First-principles data

When monoclinic lithium manganese oxide (Li4Mn5O10) [No. 12] is calculated with r²SCAN+U, the ΔE_f is -2.1 eV/atom.

We ran DFT (r2SCAN) on tetragonal intermetallic Cs4Pb4Sn5 [No. 107] and found that its mass density is 5.32 g/cc, its decomposition energy (negative if stable) is 6 meV/atom and its atomization energy per atom is 2.64 eV/atom.

We ran r²SCAN+U on monoclinic As2Ba2O9V [No. 4] (remark: the magnetic order is undecided) and found that its net magnetization is 0.1 μ_B/atom.

When cubic intermetallic GdPd2Pb [No. 225] is calculated with DFT (r2SCAN), the ΔE_f is -0.7 eV/atom.

When orthorhombic gadolinium scandium sulfide (Gd3ScS6) [No. 31] is calculated with DFT (PBE), the mean atomic volume is 21 A^3/atom.

When orthorhombic CuFHO [No. 33] is calculated with DFT (r2SCAN), the net magnetization is 0.0 μ_B/atom.

We ran hybrid DFT (HSE06) on Mn3Fe2Se6 [P-3m1] and found that its calculated direct gap E_g^dir is 1.14 eV.

We ran DFT (PBE) on Na2CdH4 [Fddd] and found that its mean atomic volume is 15 A^3/atom.

When orthorhombic FLi7N2 [No. 65] is calculated with r²SCANh, the calculated electronic band gap is 3.2 eV.

We ran r²SCAN+U on hexagonal manganese iron fluoride (Mn3Fe2F12) [No. 177] and found that its net magnetization is 0.3 μ_B/atom.

We ran DFT (r2SCAN) on cubic ordered Ge0.5Si0.5H [No. 198] and found that its mass density is 2.70 g/cc, its decomposition energy (negative if stable) is 95 meV/atom and its atomization energy per atom is 3.21 eV/atom.

We ran DFT (PBE) on hexagonal tungsten nickel phosphide (WNiP2) [No. 194] and found that its net magnetization is 0.0 μ_B/atom.